First-principles data

a-Al2O3 (7.2 OH/nm²), reaction benzotriazole → C6H4N3* + H* (by N-H scission), surface cell area 1.11 nm² by optB88-vdW//r2SCAN+rVV10 (remark: r2SCAN+rVV10 missed its lab check on barriers; a higher saddle may lie on the way; one patch of a glass that a learned potential made; other bonds change too; the slab has a lower form) -> apparent activation energy relative to the separated reactants -0.95 eV